First-principles data

Cu<sub>4</sub>InMg (space group F-43m), averaged over orientations, single crystal with fully diffuse surfaces by r²SCAN + SOC + a Boltzmann size-effect model (remark: not checked against measurements; its bulk resistivity comes from a calculation that missed its lab check) -> thin-film resistivity at 295 K (5 nm thick) 17.5 μΩ cm, thin-film resistivity at 295 K (10 nm thick) 13.3 μΩ cm, thin-film resistivity at 295 K (20 nm thick) 11.0 μΩ cm, thin-film resistivity at 295 K (50 nm thick) 9.68 μΩ cm
dissociative electron attachment to gas-phase GeH<sub>2</sub>(CF<sub>3</sub>) forming CF<sub>3</sub>⁻ and GeH<sub>2</sub> by ωB97M-V//ωB97X-D3(BJ) (remark: not checked against measurements) -> thermochemical threshold energy at 0 K 0.24 eV